First-principles data

hexagonal Sc$_{4}$GaAlN$_{2}$ in P$\bar{6}$m2
functional: r²SCAN
average interband ε₂ between 800 and 2500 nm: 19

hexagonal Mg$_{3}$IrGa$_{3}$Ge$_{2}$ in P$\bar{6}$2m
functional: r²SCAN
average interband ε₂ between 800 and 2500 nm: 15

La3RuIn in P21/m
functional: r²SCAN
average interband ε₂ between 800 and 2500 nm: 36

CrNi2Pt in I-4m2
functional: r²SCAN
average interband ε₂ between 800 and 2500 nm: 61

tetragonal ScNbAl$_{2}$ in P4/mmm
functional: r²SCAN
average interband ε₂ between 800 and 2500 nm: 28

orthorhombic Sc$_{2}$HfCu$_{4}$Ge$_{4}$ in Immm
functional: r²SCAN
average interband ε₂ between 800 and 2500 nm: 25

orthorhombic Sr$_{3}$In$_{5}$ in Cmcm
functional: r²SCAN
average interband ε₂ between 800 and 2500 nm: 24

orthorhombic Y$_{2}$Ru$_{2}$Ir$_{3}$B$_{4}$ in Fmmm
functional: r²SCAN
average interband ε₂ between 800 and 2500 nm: 33

tetragonal MgAg$_{9}$In$_{2}$ in P4/mmm
functional: r²SCAN
average interband ε₂ between 800 and 2500 nm: 25

Y2VB6 in P6/mmm
functional: r²SCAN
average interband ε₂ between 800 and 2500 nm: 16

Y4AlSi4 in C2/m
functional: r²SCAN
average interband ε₂ between 800 and 2500 nm: 22

ScZrNi4In2 in P-6m2
functional: r²SCAN
average interband ε₂ between 800 and 2500 nm: 28

tetragonal Zr$_{11}$Sb$_{18}$ in I$\bar{4}$2d
functional: r²SCAN
average interband ε₂ between 800 and 2500 nm: 32

rhombohedral Zr$_{2}$ZnC in R$\bar{3}$m
functional: r²SCAN
average interband ε₂ between 800 and 2500 nm: 26

orthorhombic CuHfZrS$_{4}$ in Imma
functional: r²SCAN
average interband ε₂ between 800 and 2500 nm: 2.0

hexagonal Ti$_{5}$Ru in P6$_{3}$/mmc
functional: r²SCAN
average interband ε₂ between 800 and 2500 nm: 53

tetragonal La$_{2}$Pd$_{3}$CuAs$_{4}$ in P$\bar{4}$m2
functional: r²SCAN
average interband ε₂ between 800 and 2500 nm: 30

Y2Pt2Si3 in Cmcm
functional: r²SCAN
average interband ε₂ between 800 and 2500 nm: 22

Ba2GaSi in Amm2
functional: r²SCAN
average interband ε₂ between 800 and 2500 nm: 12

α-molybdenum monoboride
functional: r²SCAN
average interband ε₂ between 800 and 2500 nm: 54

tetragonal ThIr$_{2}$Zn$_{2}$ in P4/mmm
functional: r²SCAN
average interband ε₂ between 800 and 2500 nm: 27

tetragonal TaNbNiRh in P4mm
functional: r²SCAN
average interband ε₂ between 800 and 2500 nm: 50

rhombohedral Ti$_{6}$SnN in R$\bar{3}$m
functional: r²SCAN
average interband ε₂ between 800 and 2500 nm: 31

TiIn2 in Cmmm
functional: r²SCAN
average interband ε₂ between 800 and 2500 nm: 32

trigonal TcBe$_{8}$Al$_{3}$ in P3m1
functional: r²SCAN
average interband ε₂ between 800 and 2500 nm: 41

orthorhombic Hf$_{3}$Ru$_{4}$Ge in Pmmm
functional: r²SCAN
average interband ε₂ between 800 and 2500 nm: 25

orthorhombic CrAlSi in Fdd2
functional: r²SCAN
average interband ε₂ between 800 and 2500 nm: 19

orthorhombic Rh$_{5}$Al$_{2}$Si in Pbam
functional: r²SCAN
average interband ε₂ between 800 and 2500 nm: 44

CeCrOS2 in C2/m
functional: r²SCAN
average interband ε₂ between 800 and 2500 nm: 1.9

tetragonal Ta$_{5}$Tc$_{3}$ in P4/mmm
functional: r²SCAN
average interband ε₂ between 800 and 2500 nm: 19

Yb2PdGe6 in Cmce
functional: r²SCAN
average interband ε₂ between 800 and 2500 nm: 31

ScZr2Al in P4/mmm
functional: r²SCAN
average interband ε₂ between 800 and 2500 nm: 43